First-principles data

compound & space group & case & method & remark & result \\
\hline
zinc blende ZnSe & - & substitutional germanium impurity at the selenium site, with the pure elements as reservoirs & rev-vdW-DF2 with HSE06 band edges & not checked against measurements & formation energy ΔE$_{f}$ with the Fermi level at the center of the bandgap 3.57 eV; energetically most favorable charge state, Fermi level halfway between VBM and CBM 0.00 e \\
zinc blende AlP & - & substitutional germanium impurity at the phosphorus site, charge -1, no free-carrier scattering, 1e20 defects/cm³ & r²SCAN + T-matrix and Boltzmann transport & this method missed its lab check on dopants that give free carriers; the defect's scattering is probably a little low & average rate of phonon scattering by defects at 1 THz 0.11 ns⁻¹; average rate of phonon scattering by defects at 1.5 THz 0.75 ns⁻¹; average rate of phonon scattering by defects at 2 THz 4.1 ns⁻¹; average rate of phonon scattering by defects at 3 THz 140 ns⁻¹; average rate of phonon scattering by defects at 4 THz 86 ns⁻¹; average rate of phonon scattering by defects at 6 THz 65 ns⁻¹ \\
aqueous reaction of water with the SiGe model cluster SiH$_{2}$F-GeH$_{3}$ that breaks the Si–Ge bond & - & 3 further explicit waters, in pure water, associative path & DLPNO-CCSD(T)/CBS//B3LYP-D4 plus ωB97M-V/SMD solvation & this method missed its lab check; ωB97M-V's barriers for Ge and SiGe are far above those from measured etch rates & effective activation Gibbs energy at 25 °C (maximum rise above the lowest preceding minimum, reactants included) 83.9 kJ/mol; log10 of the Eyring rate constant per bond (s⁻¹) in pure water at 25 °C -1.9 \\
the transition state of the gas-phase ligand exchange TiBr4 + BCl3 → TiBr3Cl + BBrCl2 & - & singlet path, step 2 of 2 & ωB97X-D3(BJ) & - & distance between the B and Br atoms that become bonded in the reaction 1.99 Å; Mayer bond order (MBO) of the B–Br bond created during the reaction 1.03 \\
perovskite-phase SrTiO$_{3}$ with Al occupying 1 of the Ti sites and F occupying 1 of the O sites in 8 formula units & - & lowest arrangement found, stress-free, space group P1, pseudocubic axes a ≤ b ≤ c, single domain at 0 K and fixed strain & r²SCAN+rVV10 with PBEsol's Born charges and ε∞ & this method missed its lab check; the cell is polar, so this may be a frozen ferroelectric's response; its symmetry isn't settled; omits the quantum motion that keeps real SrTiO3 non-polar & large-signal ε$_{r}$ (E ∥ a, ±1 MV/cm) 131; induced polarization along the a axis at 1 MV/cm for the stiffer field polarity 11.16 μC/cm2; energy stored per unit volume at 1 MV/cm along a, in the less easily polarised sense 4.59 J/cm³; induced polarization along the a axis at 1 MV/cm for the softer field polarity 11.95 μC/cm2; stored energy density ∫E dP from 0 to 1 MV/cm along a, in the softer sense 4.79 J/cm³ \\
EI fragmentation pathway BO + e⁻ → B⁺ + O + 2e⁻ (gas phase) & - & - & ωB97M-V//ωB97X-D3(BJ) & not checked against measurements & thermochemical threshold E$_{th}$(0 K) 16.51 eV \\
a-Si$_{3}$N$_{4}$ slab terminated by NH$_{2}$ (4.3 nm⁻²) and NH (4.3 nm⁻²) & - & reaction Mo(CO)6 → MoC6O6(NH2)* (in which the surface's Si-N bond parts, with what it took from the surface in brackets) at a full inhibitor layer of 2,2,6,6-tetramethyl-3,5-heptanedione (enol) (bound by Hthd + NH2* → C11H19O2* + NH3; 1.7 per nm²), 1.16 nm² cell, gas at 10 Pa & transition-state theory on ωB97M-V//r²SCAN+rVV10 & not checked against measurements; from a constrained structure, not a true saddle; its edge-sharing tetrahedra may be unusually reactive; one patch of a glass that a learned potential made; the final products' energy is unknown; the slab has a lower form; with estimated vibrations & log10 of the net rate per site in s⁻¹ at 150 °C, ignoring competing reactions -51.7; log10 of the net rate per site in s⁻¹ at 250 °C, ignoring competing reactions -41.9; log10 of the net rate per site in s⁻¹ at 350 °C, ignoring competing reactions -35.2 \\
clean W(110) surface & - & (cyclopentadienyl)tris(dimethylamido)hafnium adsorbed on a full inhibitor layer of butanal (bound by butanal → C4H7O* + ½ H2; 4.0 per nm²), less one molecule per cell,, 1.48 nm² cell & transition-state theory on r²SCAN+rVV10 & not checked against measurements; with estimated vibrations & Arrhenius E$_{des}$ for intact molecular desorption at 250 °C 0.94 eV; lg(A/s⁻¹) for desorption of the undissociated molecule, T = 250 °C 19.1; log10 of the molecular desorption rate constant in s⁻¹ at 150 °C 7.9; log10 of the molecular desorption rate constant in s⁻¹ at 250 °C 10.1; log10 of the molecular desorption rate constant in s⁻¹ at 350 °C 11.5 \\
clean ($\bar{1}$11)-oriented monoclinic ZrO$_{2}$ surface & - & C atom (bonded to O and Mo; one of 5 alike) of intact adsorbed Mo(CO)6, coverage 0.75 per nm² & r²SCAN ΔSCF on r²SCAN+rVV10 geometries & its lab check passed, but had no case like this & C 1s core ionization energy (relative to the vacuum level of the surface with no adsorbate, calibrated using one experimental peak) 291.97 eV \\
transfer of one chlorine atom from SiH$_{2}$Cl$_{2}$* to the surface, leaving SiH$_{2}$Cl*, on Ni/Si-terminated NiSi(111) with Si preadsorbed at an areal density of 2.6 nm⁻² & - & 1.16 nm² cell & harmonic transition-state theory on optB88-vdW//rev-vdW-DF2 & the same calculation in rev-vdW-DF2 missed its lab check on clean surfaces' barriers & log10(k$_{f}$/s⁻¹) at 200 °C 1.6; log10(k$_{f}$/s⁻¹) at 300 °C 3.4; log10(k$_{f}$/s⁻¹) at 400 °C 4.7; common logarithm of the rate constant of the back reaction in s⁻¹ per site, at 300 °C and unit coverages -2.2; log10 of the reaction probability per incident gas molecule at 300 °C -8.2 \\
Si(100)-(2×1), with one Cl on each dimer atom & - & etch step (*Ge)SiCl3 + Cl(g) → *Ge• + SiCl4(g) (Cl• breaking the last Si-Ge back bond, from the Si side; once the site has reacted with 2 Cl2; Ge in place of three of the site's Si neighbours), 1.18 nm² cell & r²SCAN+rVV10 & this method missed its lab check on barriers; a lower path may exist; includes the strain of a crowded layer; semilocal DFT tends to lower or remove radicals' barriers; without the halogen atom's spin-orbit coupling & apparent activation barrier relative to the separated reactants 0.07 eV \\
amorphous SiO$_{2}$ surface with 4.1 OH nm⁻² & - & etch step (*O)SiF3 + HF(g) + HF(g) → *OH + HF(g) + SiF4(g) (HF breaking the last Si-O back bond, with a second HF as the proton's relay; once the site has reacted with 2 HF), at a site where one Si atom starts bonded to F at 1.56, F at 1.57, F at 1.57, O at 1.60 Å, 1.45 nm² cell & rev-vdW-DF2//r²SCAN+rVV10 & not checked against measurements; a better way to the gas may need less; one patch of a glass that a learned potential made; one site of one small amorphous model; the surface is metastable, as it has a lower form & combined desorption energy of the two gas-phase products 0.72 eV \\
SiI$_{3}$CH$_{2}$CHCH$_{2}$* → CH$_{2}$CHCH$_{2}$* + SiI$_{3}$* step on the Ni-terminated (100) facet of δ-Ni$_{2}$Si, indexed with b < a < c & - & - & RPBE//rev-vdW-DF2 & only an estimate, as no saddle converged & barrier height from the adsorbed reactant to the transition state 0.61 eV; transition-state energy relative to the gas-phase reactant -0.14 eV \\
Hg$_{2}$Sr & P6/mmm, #191 & r2SCAN structure & r²SCAN+SOC + Boltzmann transport with a constant mean free path & the same calculation in r2SCAN missed its lab check; the lattice has imaginary phonons at 295 K in one or more functionals & apparent carrier concentration from the magnitude of the mean Hall coefficient at 295 K 2.07 ×10²² cm⁻³; μ$_{H}$(295 K) per nm of mean free path 1.67 cm²/(V s) \\
CHCHCC adsorbed on CoSi$_{2}$(110) exposing both Co and Si atoms & - & - & RPBE//rev-vdW-DF2 & the same calculation in rev-vdW-DF2 missed its lab check & formation energy relative to CH$_{4}$(g) and H$_{2}$(g) 6.71 eV \\
activated complex through which SiF$_{4}$ and Si$_{2}$H$_{6}$ exchange ligands in the gas phase to form SiHF$_{3}$ and SiH$_{3}$SiH$_{2}$F & - & singlet path & ωB97X-D3(BJ) & - & breaking silicon–fluorine bond distance 1.78 Å; Si-F Mayer bond order (breaking bond) 0.69; breaking silicon–hydrogen bond distance 1.69 Å; Si-H Mayer bond order (breaking bond) 0.44; Si-H distance (forming bond) 1.60 Å; Mayer bond order of the incipient Si···H bond 0.52 \\
orthorhombic Hf0.5Zr0.5O2(100) on amorphous Al2O3 & - & O atom (bonded to 3 Al at 1.76 to 1.88 Å; 4.9 Å into the amorphous Al2O3 from the interface) in a stack & HSE06 & one small model of the interface; the alloy is an ordered stand-in & oxygen partial atomic charge (IAO scheme, ground state) -0.90 e \\
HF adsorbed on Ti$_{5}$Si$_{3}$(0001) exposing both Si and Ti atoms & - & - & detailed balance with unit sticking on rev-vdW-DF2 & this method missed its lab check on binding energies; the program warned about an electronic state & lg(k$_{des}$/s⁻¹) at T = 200 °C 9.1; lg(k$_{des}$/s⁻¹) at T = 300 °C 10.0; lg(k$_{des}$/s⁻¹) at T = 400 °C 10.7 \\
Al2Sc & Fd-3m & 0.2 at.% excess Sc & r²SCAN + dilute-defect thermodynamics & this method missed its lab check on diffusion in compounds & E$_{a}$,eff(V_Al, 300 °C), formation plus migration 1.70 eV; E$_{a}$,eff(V_Sc, 300 °C), formation plus migration 4.00 eV; total effective activation energy Q for diffusion by the Al antisite/vacancy defect pair at 300 °C, sum of formation and migration terms 7.58 eV; total effective activation energy Q for diffusion by the Sc antisite/vacancy defect pair at 300 °C, sum of formation and migration terms 1.74 eV; Q$_{2V}$,eff at 300 °C (E$_{f}$,2V + E$_{m}$,2V) 4.76 eV \\
wurtzite AlN co-doped with Mg (12.5% of cation sites) and W (4.17% of cation sites) & - & stress-free, one quasi-random Al40Mg6W2N48 cell & r²SCAN+rVV10 & not checked against measurements & cell parameter a 3.157 Å; lattice constant c 4.994 Å \\
a-La$_{2}$O$_{3}$-coated a-SiO$_{2}$ & - & O atom (bonded to 2 Si at 1.63 to 1.68 Å and 1 La at 2.80 Å; 1.4 Å into the amorphous SiO2 from the interface) in a stack & PBEsol ΔSCF on HSE06 geometries & atoms' shifts narrowly missed their lab check; one small model of the interface; includes this model's interface dipole & O 1s BE shift (reference: mean peak position inside the amorphous La$_{2}$O$_{3}$ film) 2.83 eV; O 1s binding-energy shift in the initial-state approximation, referenced to the mean line inside the amorphous La$_{2}$O$_{3}$ layer 1.25 eV; screening contribution to the O 1s binding energy shift relative to the average in the amorphous La$_{2}$O$_{3}$ interior 1.58 eV \\
amorphous-phase HfSiO$_{4}$ & - & one Ne atom, at one cell's lowest site, centred 3.21 Å from the nearest atom of the undisturbed glass, closest contact Ne to O 3.21 Å, at rest & r²SCAN+rVV10 & a learned potential made the glass & maximum guest harmonic frequency in the frozen-host approximation 50 cm^-1; 2nd highest harmonic frequency from the guest-only partial Hessian 40 cm^-1 \\
non-crystalline Ga-Zn oxide of metal composition Ga:Zn = 5:1 & - & O atom (bonded to 3 Ga at 1.82 to 1.97 Å), defect-free, quenched sample 2 & HSE06 on r²SCAN geometries & such values missed their lab check; a learned potential made the glass & ¹⁷O quadrupole coupling C_Q (eQV_zz/h) 5.07 MHz \\
bare non-crystalline InGaZnO$_{4}$ & - & Cl atom (bonded to Ga, and to Zn of the surface) of intact adsorbed GaCl3, coverage 0.86 per nm² & r²SCAN+rVV10 & one small patch, and a learned potential made the glass; partly dissociated, with a bond stretched by over 18% & r(Cl-Ga) 2.52 Å; bond length between adsorbate Cl and surface Zn 2.23 Å; height z (z = 0 at the top heavy atom of the adsorbate-free surface) 0.5 Å \\
Mg_Al substitutional defect at the 180° DW on (21$\bar{3}$0) in wz-AlN & - & an IDB* with a kink every 2½ cells, whose step moves those kinks, at +4% biaxial strain across the polar axis, charge -1, one defect per 83 Å² of wall & LDA on r²SCAN+rVV10 geometries & not checked against measurements; uncorrected for its images' field, which can attract the wall & defect binding energy at the domain wall, where positive values favor binding 0.130 eV; magnitude of the defect energy difference between the two domains 0.001 eV \\
free pair of neutral molybdenum and rhodium atoms & - & lowest electronic state found, classical scattering by the repulsive part of the potential, by centre-of-mass energy & scalar-relativistic MP2 & not checked against measurements; less sure, as one determinant describes the pair poorly; far from CCSD(T), as second order isn't enough & transport cross section at 100 eV 4.43 Å²; transport cross section at 300 eV 3.00 Å²; transport cross section at 1000 eV 1.78 Å²; transport cross section at 3000 eV 0.957 Å² \\
gas-phase dissociative electron attachment e⁻ + NbF4(NHMe) → NbF3(NHMe) + F⁻ & - & - & ωB97M-V//ωB97X-D3(BJ) & not checked against measurements & thermochemical threshold E$_{th}$(0 K) 2.00 eV \\
H occupying one O site in a stack of orthorhombic-phase Hf$_{0.5}$Zr$_{0.5}$O$_{2}$ between (111)-oriented TiN electrodes & - & 0.9 Å from the electrode's outer plane at interface 1, at a site bonded to 3 Ti + 1 Zr, 6.3×10¹³ per cm² & LAK & one site in one model; the oxide holds a little charge at the Fermi level; only its sign was checked against measurements & change in electron barrier height, ΔΦ$_{B}$,n (positive = higher EWF) 0.03 eV \\
the aqueous cleavage of the Sn-O bond of Sn(OH)3-OSi(OH)3 (a cluster model of a silicate of Sn) by acid hydrolysis with H3O⁺ & - & 3 further explicit waters, etchant at 1 mol/L, hydrolysis & PBE0-D3(BJ)/SMD//B3LYP-D4 & this method missed its lab check; the change with temperature is unreliable; the metal has fewer neighbors than in many solids, so may react far more easily than its film; the metal may hold too few waters; ωB97M-V's barriers on metals are below measured ones; forms with a further bridge, which can be much lower, were left out & lg(k/s⁻¹) per bond from Eyring theory at 80 °C and c(etchant) = 1 mol/L 6.9; lg(k/s⁻¹) per bond from Eyring theory at 160 °C and c(etchant) = 1 mol/L 7.9 \\
gas-phase dissociative ionization e⁻ + Mo(NtBu)Cl2 → MoCl2⁺ + NtBu + 2 e⁻ & - & - & B2GP-PLYP-D3(BJ)//ωB97X-D3(BJ) & not checked against measurements & thermochemical threshold E$_{th}$(0 K) 13.85 eV \\
the gas-phase dissociative electron attachment e⁻ + GeCl2(OH) → GeCl(OH)⁻ + Cl & - & - & ωB97M-V//ωB97X-D3(BJ) & not checked against measurements & thermochemical threshold E$_{th}$(0 K) 1.02 eV \\
Sc-substituted m-phase Hf$_{0.5}$Zr$_{0.5}$O$_{2}$ (P21/c) with a Sc cation fraction of 6.25% and a compensating O-vacancy fraction of 1.56% & - & clamped to the polar phase's (111) plane at 0% biaxial strain, in its own lowest orientation, one quasi-random Hf15Zr15Sc2O63 cell & r2SCAN & not checked against measurements; the monoclinic phase is strongly distorted & ε$_{r}$^S (static, mean) 25.9; static permittivity normal to the film at fixed strain, with its long axis at about 55° to the film's normal, its twofold axis at about 55° to the film's normal and the normal within its acute angle 23.1; average ion-clamped dielectric constant ε$_{∞}$ 4.65; smallest principal value of ε$_{r}$^S (static) 16.7; intermediate principal static dielectric constant at constant strain 24.1; largest eigenvalue of the static dielectric tensor at fixed strain 36.8 \\